First-principles data

Formula; Case; Functional; Remark; +2/0 CTL relative to the GaN VBM [eV]
vacant O site near the interface of SiO2 on both polar faces of GaN; interface 1, GaN (0001) (Ga face)/amorphous SiO2, d = 1.2 Å into the SiO2, site bonded to 1 Ga + 1 Si atoms; TASK; "one site in one model; the same calculation in HSE06 missed its lab check"; 1.72